We ran MACE-MPA-0 (machine-learned potential) on Ga1 Ge2 In2 Sc1 Te6 (C2) (remark: doubtful: the cell and its end members may not have kept one structure) and found that its mixing energy relative to InGeGaTe3 and InGeScTe3 in the Imm2 structure is -2.422 meV atom⁻¹.